Simulation summary

rev-vdW-DF2 run on Al_Si defect in the first atomic layer of Si-terminated t-MoSi2(112) finished: height of Al above the clean surface's top atoms = 0.10 Å, displacement of Al from the lattice site = 0.17 Å, distance from Al to the nearest Si = 2.56 Å, distance from Al to the nearest Mo = 2.57 Å, Bader charge of Al = 1.16 e, largest displacement of a host atom = 0.09 Å
rev-vdW-DF2 run on Al_Si defect 3.5 Å beneath the Ni-terminated (100) surface of δ-Ni2Si, indexed with b < a < c finished: height of Al above the clean surface's top atoms = -3.61 Å, displacement of Al from the lattice site = 0.10 Å, distance from Al to the nearest Ni = 2.35 Å, Bader charge of Al = 1.83 e, largest displacement of a host atom = 0.13 Å
rev-vdW-DF2 run on substitutional Al at a site 3.9 Å below the Pd(100) surface finished: height of Al above the clean surface's top atoms = -3.88 Å, displacement of Al from the lattice site = 0.00 Å, distance from Al to the nearest Pd = 2.72 Å, Bader charge of Al = 1.82 e, largest displacement of a host atom = 0.05 Å
rev-vdW-DF2 run on substitutional Al at a site 1.2 Å below the Rh(110) surface finished: height of Al above the clean surface's top atoms = -1.18 Å, displacement of Al from the lattice site = 0.02 Å, distance from Al to the nearest Rh = 2.58 Å, Bader charge of Al = 1.94 e, largest displacement of a host atom = 0.05 Å
rev-vdW-DF2 run on Al substituting for one Ru atom in the first layer of the Ru(10-11) surface finished: height of Al above the clean surface's top atoms = 0.15 Å, displacement of Al from the lattice site = 0.17 Å, distance from Al to the nearest Ru = 2.65 Å, Bader charge of Al = 1.34 e, largest displacement of a host atom = 0.05 Å
rev-vdW-DF2 run on substitutional Al at the Ti site 3.8 Å below the Si/Ti-terminated Ti5Si3(0001) surface (remark: not fully relaxed) finished: height of Al above the clean surface's top atoms = -3.81 Å, displacement of Al from the lattice site = 0.04 Å, distance from Al to the nearest Ti = 2.58 Å, distance from Al to the nearest Si = 2.62 Å, Bader charge of Al = 1.40 e, largest displacement of a host atom = 0.03 Å